Within PET-OMat-S (machine-learned potential), Fe2 Ge1 Si1 Y1 (space group I4mm) is found to have a volume of 15 Å³/atom.
Within SCAN+rVV10, Al2 As2 Ga1 In1 Sb2 (space group P2) is found to have a volume of 27 Å³/atom.
Within HSE06+D3, Li2H6S3O (space group Cm) is found to have a volume of 14 Å³/atom.
Ca2 Ni1 Pt3 (space group R3̄m) was studied in PET-OMat-S (machine-learned potential), where its volume equals 18 Å³/atom.